First-principles data

tetragonal GaCd2AgSe4 [I-42m], (110) slab, Se-terminated, with 2 Cd beneath, from the bulk band edges by DFT-HSE06 -> ionization energy 6.17 eV
tetragonal Zn3Mg2SeS4 [I-4m2], (100) slab, Zn3Mg2SeS4-terminated, with Zn3Mg2SeS4 beneath, from the bulk band edges by DFT-HSE06 -> ionization energy 6.88 eV
monoclinic Sn2Cd2As3P [C2], (100) slab, terminated by a half-occupied layer of As, with CdSn beneath, from the bulk band edges by r2SCAN+rVV10 -> ionization energy 5.08 eV
zincblende CuCl, (110) slab, terminated by a half-occupied layer of CuCl, with CuCl beneath, from the bulk band edges by DFT-r2SCAN -> ionization energy 5.15 eV
cubic CuBC4N4 [P-43m], (211) slab, N-terminated, with C (out of 3 C) and N beneath, from the bulk band edges by DFT-HSE06 -> ionization energy 8.48 eV
cubic ordered Cd0.125Zn0.875Se [F-43m], (100) slab, terminated by a half-occupied layer of Zn, with 4 Se beneath, from the bulk band edges by DFT-HSE06 -> ionization energy 5.92 eV
hexagonal WFe2Ba3O9 [P6_3mc], (10-10) slab, terminated by BaO (out of Ba2FeWO2), with 2 O, BaFeWO (out of Ba2FeWO2) and 4 O beneath, from the bulk band edges by r2SCAN+U -> ionization energy 4.58 eV
MoO3 [Cmcm], (010) surface, ending in O over Mo, from the bulk band edges by r2SCAN+rVV10 -> ionization energy 8.34 eV; vs measured: MoO3 (Pnma): ionisation energy 9.5 eV
triclinic C20H32CdN4O6S2 [P-1], (110) slab, OH2-terminated, with OH2 and CH beneath, from the bulk band edges by r2SCAN+rVV10 -> ionization energy 6.00 eV
triclinic C12H14O16Zn3 [P-1], (001) slab, HO-terminated, with O beneath, from the bulk band edges by DFT-HSE06 -> ionization energy 7.95 eV
angelellite (Fe4O11As2), (10-2) slab, O-terminated, with O beneath, from the bulk band edges by DFT-HSE06 -> ionization energy 8.14 eV
monoclinic ErO2H2Cl [P2_1/m], (001) slab, Cl-terminated, with H beneath, from the bulk band edges by r2SCAN+rVV10 (remark: 4f levels left out) -> ionization energy 7.70 eV